Simulation summary

With DFT (r2SCAN), we obtain for the O–Si complex (O_i–Si_Ga) in beta-Ga2O3 (charge +1, at a 4-fold site of Ga and a 3-fold site of O, Cs symmetry, atom: the defect's Si, with 4 O as neighbours) an ω_E (stiffest axis, all other atoms clamped) of 686 1/cm, a middle principal Einstein frequency of the atom with the rest of the lattice held fixed of 677 1/cm and a lowest principal Einstein frequency of the atom with the rest of the lattice held fixed of 602 1/cm.

With PBEsol at r2SCAN's lattice, we obtain for the Zr–Si complex (Zr_Al–Si_Al) in AlN (charge +1, C1 symmetry, atom: the defect's Si, with 4 N as neighbours) an ω_E (stiffest axis, all other atoms clamped) of 570 1/cm.

With DFT (r2SCAN), we obtain for the N–Al complex (N_O–Al_Sn) in rutile SnO2 in P4_2/mnm, tetragonal (charge +4, C1 symmetry, atom: the defect's N, with 2 O as neighbours) (remark: the defect has a further local mode, which wasn't calculated) an ω_E (stiffest axis, all other atoms clamped) of 981 1/cm, a middle principal Einstein frequency of the atom with the rest of the lattice held fixed of 947 1/cm and a lowest principal Einstein frequency of the atom with the rest of the lattice held fixed of 354 1/cm.

With DFT (r2SCAN), we obtain for the vacancy–F complex (Va_Si–F_C) in 4H-SiC (4H polytype, charge -2, C1 but nearly Cs symmetry, atom: the defect's F, with 1 Si as neighbours) an ω_E (stiffest axis, all other atoms clamped) of 615 1/cm, a middle principal Einstein frequency of the atom with the rest of the lattice held fixed of 278 1/cm and a lowest principal Einstein frequency of the atom with the rest of the lattice held fixed of 245 1/cm.